| crystal | space group | method | average volume per atom [Å^3/atom] |
|---|---|---|---|
| orthorhombic HfCoGe | Pnma | r²SCAN | 15.1 |
| Li2Sr2Nb3O10 | I4/mmm | r²SCAN | 12.2 |
| monoclinic InAsS3 | Cm | rev-vdW-DF2 | 21.7 |
| cubic CuBe4Al | F-43m | r²SCAN | 9.5 |
| trigonal BiTiRuO6 | P312 | r²SCAN | 12.6 |
| Tl2SnAs2Se6 | P-3 | r2SCAN+rVV10 | 28.3 |
| monoclinic CaV3O6 | C2 | r2SCAN+U | 10.8 |
| monoclinic GaAl2As3 | Cc | r²SCAN | 22.9 |